formula & symmetry & case & functional & remark & result \\
\hline
C adatom on a freestanding h-BN monolayer & - & - & r²SCAN+rVV10 with spin–orbit coupling & the conduction band edge is a weakly bound state; such values missed their lab check & E_CBM - E(+1/0) 4.98 eV; E_CBM - E(0/-1) 2.31 eV; E_CBM - E(-1/-2) 0.06 eV \\
MeSH adsorbed on bare Ir(111) & - & associative (non-dissociative) adsorption at 0.98 nm⁻² & r²SCAN+rVV10 & this method missed its lab check & adsorbate binding energy Eb (more negative = stronger binding) -1.61 eV \\
HBr on H-terminated Si(110), all top-layer Si dangling bonds capped by H & - & associative (non-dissociative) adsorption at 0.80 nm⁻² & r²SCAN+rVV10 & not checked against measurements & adsorbate binding energy Eb (more negative = stronger binding) -0.15 eV \\
InGaZnO4 & P2/m & Al on Ga's site next to interstitial H, Ga and Zn ordered in rows, charge +1, C1 but nearly Cs symmetry, local vibrational mode: the 3rd highest of 4 & PBEsol at r²SCAN's lattice & its lab check passed, but had no case like this; may lie within the host's longitudinal optical band & harmonic frequency 712 1/cm \\